First-principles data

OFR2 predicts that FeCo10Ni (Pmm2) (remark: doubtful: it includes the strain energy of another functional's geometry) has a heat of formation of 0.0 eV/atom. rVV10 gives NiO2 (I41/amd) a heat of formation of -0.7 eV/atom. PET-OMat-S (machine-learned potential) gives Ni4V2Ge5 (Ibam) a heat of formation of -0.2 eV/atom. DFT (r2SCAN) predicts that BiCeCu2O2Se2 (P4mm) has a heat of formation of -1.4 eV/atom. r2SCAN+D3(BJ) gives AsBa4BrTe2 (I4/mmm) (remark: doubtful: it includes the strain energy of another functional's geometry) a heat of formation of -2.0 eV/atom. DFT (PBEsol) gives Na2SiAsP (Ima2) a heat of formation of -0.4 eV/atom. MS2 predicts that B2CrMo (Amm2) (remark: doubtful: it includes the strain energy of another functional's geometry) has a heat of formation of -0.4 eV/atom. DFT (PBEsol) gives RhSnTe (P21/c) a heat of formation of -0.5 eV/atom. MACE-MPA-0 (machine-learned potential) gives Nb2VCr (P4/mmm) a heat of formation of 0.0 eV/atom. DFT (r2SCAN) gives BRu6ScTi (P4/nmm) a heat of formation of -0.3 eV/atom. vdW-DF-cx predicts that Sc6Si2SnZn6 (C2/m) (remark: doubtful: it includes the strain energy of another functional's geometry) has a heat of formation of -0.5 eV/atom. WC gives AsCdGe2P3Zn (P1) (remark: doubtful: it includes the strain energy of another functional's geometry) a heat of formation of -0.1 eV/atom. DFT (PBEsol) predicts that Lu2Pd3ZnSi4 (P-4m2) has a heat of formation of -0.8 eV/atom. BEEF-vdW gives NbTa (Pmm2) a heat of formation of 0.0 eV/atom. DFT (LDA) gives HfPt3Se5Te3 (P3m1) (remark: doubtful: it includes the strain energy of another functional's geometry) a heat of formation of -0.5 eV/atom. WC gives Ba2Cr2Cu2S5Te (Pm) (remark: doubtful: it includes the strain energy of another functional's geometry) a heat of formation of -1.1 eV/atom.